Calculated properties

NpHI6 (C2/m); HSE06; calculated E_gap 0.5 eV
monoclinic Er3Pd7P4 (C2/m, No. 12); r2SCAN (remark: 4f levels left out); calculated E_gap 0.0 eV
orthorhombic SrCrN3 (Cmcm, No. 63); HSE06; calculated E_gap 0.0 eV
orthorhombic SrNiIn3 (Pnma, No. 62); r2SCAN; calculated E_gap 0.0 eV
monoclinic Cs2Ac2HfSe6 (C2/m, No. 12); r2SCAN+rVV10; calculated E_gap 2.4 eV
Fr2MnCl5 (I4mm); HSE06; calculated E_gap 2.0 eV
triclinic C4H12BKO12Sr (P1, No. 1); HSE06; calculated E_gap 6.2 eV
tetragonal Y4CSe3 (I4/mmm, No. 139); HSE06; calculated E_gap 0.0 eV
C6H6AgN3O4 (P21/c); r2SCAN+rVV10; calculated E_gap 3.6 eV
Li4BeCl6 (Cc); r2SCAN; calculated E_gap 6.7 eV
C9H7N3O (C2/c); r2SCAN+rVV10; calculated E_gap 2.7 eV
tetragonal BaSrZrO4 (I4mm, No. 107); HSE06; calculated E_gap 4.7 eV